First-principles data

Crystal, Space group, System, Method, Excess of the least direct gap over the band gap by G0W0 from r2SCAN [eV]
BaAcMgTaO6, I-4, start: r²SCAN, G0W0 from r2SCAN, 0.00
KCuO2, "Cmcm, No. 63", start: r²SCAN, G0W0 from r2SCAN, 0.41
double perovskite La2MgTiO6, -, start: r²SCAN, G0W0 from r2SCAN, 0.00
Sr2FeH6, "Fm-3m, No. 225", start: r²SCAN, G0W0 from r2SCAN, 0.04
Ba2CaMoO6, Fm-3m, -, G0W0 from r2SCAN, 0.05